DFT results

1. aqueous Ga(OH)₂(H₂O)-PH₂ + OH⁻ reaction (Ga–P cleavage, GaP cluster model), with 6 extra water molecules treated explicitly, 1 mol L⁻¹ etchant, via hydrolysis: PBE0-D3(BJ)/SMD//B3LYP-D4 (remark: this method missed its lab check; in ωB97M-V/SMD it lies below a neighboring minimum, so is no barrier from that side; includes the metal's uptake of water; the metal may hold too few waters) Gibbs energy of the second transition state relative to the separated reactants (H transfer, 25 °C) 9.4 kJ/mol
2. Ge–H oxidation in Ge(SiH₃)F₂–H (SiGe model cluster) by HO₂⁻(aq), 3 extra explicit H2O, [etchant] = 1 M, multistep oxidation pathway: ωB97M-V/C-PCM//B3LYP-D4 (remark: this method missed its lab check; probably too high, as this functional overestimates saddles with a long O-O bond) Gibbs energy of the second transition state relative to the separated reactants (H-O forms, Ge-H breaks and O-O breaks, 25 °C) 74.9 kJ/mol
3. the aqueous cleavage of the B-F bond of [B(OH)F2-F]⁻ by acid hydrolysis with H3O⁺, 3 further explicit waters, etchant at 1 mol/L, dissociative path: PBE0-D3(BJ)/SMD//B3LYP-D4 (remark: this method missed its lab check; no saddle was found, so a constrained structure stands in for it) Gibbs energy of the second transition state relative to the separated reactants (B-O forms, 25 °C) 68.0 kJ/mol
4. aqueous silicon–hydrogen bond oxidation in the Si(SiH₃)₃–H cluster model of Si with HO₂⁻ as the oxidant, 3 extra explicit H2O, [etchant] = 1 M, multistep oxidation pathway: ωB97M-V/C-PCM//B3LYP-D4 (remark: this method missed its lab check; probably too high, as this functional overestimates saddles with a long O-O bond) Gibbs energy of the second transition state relative to the separated reactants (H-O forms, Si-H breaks, O-O breaks and H transfer, 25 °C) 84.9 kJ/mol
5. the aqueous cleavage of the Si-O bond of SiF3-OSO2OH (a cluster model of SiO2 in sulfuric acid) by HF with H3O⁺, 3 further explicit waters, etchant at 1 mol/L, its parts already together, associative path: PBE0-D3(BJ)/SMD//B3LYP-D4 (remark: this method missed its lab check; in ωB97M-V/SMD it lies below a neighboring minimum, so is no barrier from that side) Gibbs energy of the second transition state relative to the separated reactants (Si-O breaks, 25 °C) -23.5 kJ/mol
6. aqueous-phase hydrolysis of the B-N linkage by H₃O⁺ in the B(OH)₂-NHSiH₃ cluster representing SiBN, microsolvated by 3 extra waters, 1 mol/L etchant, associative route: DLPNO-CCSD(T)/CBS//B3LYP-D4 plus ωB97M-V/SMD solvation (remark: this method missed its lab check; in ωB97M-V/SMD it lies below a neighboring minimum, so is no barrier from that side) Gibbs energy of the second transition state relative to the separated reactants (H transfer, 25 °C) 31.4 kJ/mol
7. aqueous cleavage of the Si-O bond of Si(OSi(OH)3)F2-OSi(OH)3 (a cluster model of SiO2) by water, 3 additional explicit water molecules, pure water, associative mechanism: ωB97M-V/C-PCM//B3LYP-D4 (remark: this method missed its lab check; in ωB97M-V/SMD it lies below a neighboring minimum, so is no barrier from that side) Gibbs energy of the second transition state relative to the separated reactants (H transfer, 25 °C) 31.5 kJ/mol
8. H₃O⁺-assisted cleavage of the Sc–N bond by HF in water for the Sc(OH)₂(H₂O)-NHSc(OH)₂(H₂O) cluster model of ScN, microsolvated by 3 additional H2O, c(preassociated etchant) = 1 mol/L, entering ligand first adds to the metal center: PBE0-D3(BJ)/SMD//B3LYP-D4 (remark: this method missed its lab check; no saddle was found, so a constrained structure stands in for it; includes the metal's uptake of water; the metal may hold too few waters; forms with a further bridge, which can be much lower, were left out) Gibbs energy of the second transition state relative to the separated reactants (Sc-N breaks, 25 °C) -100.2 kJ/mol